First-principles data

| formula | space group | method | result |
|---|---|---|---|
| CoPt2IrTe6 | P2/m, No. 10 | r2SCAN+rVV10 | maximum local magnetic moment 2.06 Bohr magnetons; magnetization 0.07 T; magnitude of the spin polarisation P at the Fermi energy 14 % |
| Al2Sn3N4 | R3m, No. 160 | r2SCAN+rVV10 | ρ 5.97 g/cm3; cohesive energy of the solid 4.78 eV atom⁻¹; N(EF) 0.105 per eV per atom |
| LaCo9Si4 | I4/mcm, No. 140 | PBEsol | modulus of elasticity in shear 77 GPa; elastic modulus (E) 205 GPa |
| NaTi2Ge2NOF18 | P2_1, No. 4 | HSE06 | calculated Eg 5.64 eV |
| Ga3Te2 | R3m, No. 160 | r2SCAN+rVV10 | magnetic moment per atom 0.00 Bohr magnetons per atom |
| CaSc2Si2 | P2/c | r2SCAN | mean atomic volume 22.0 Å^3/atom |
| HgCd2BeTe4 | P21 | r2SCAN+rVV10 | ρ 6.32 g/cm3; E_compound − E_competing phases 15 meV atom⁻¹; cohesive energy of the solid 2.56 eV atom⁻¹ |
| AgNbSiS4 | Amm2, No. 38 | r2SCAN+rVV10 | enthalpy of formation -0.82 eV atom⁻¹ |